Computed values

Q: What does HLE17 give for CaIn₂PbBr₆ [R3]?
A: The harmonic mean of the directional hole effective masses is 3.202 m₀.